DFT results

tetragonal intermetallic Fe4CuAl5 (space group P4/mmm) was studied in DFT-PBEsol, where its E_form equals -0.35 eV per atom.

orthorhombic Sr4TaSbN2O6 (space group Amm2) was studied in DFT-HSE06, where its E_form equals -2.27 eV per atom.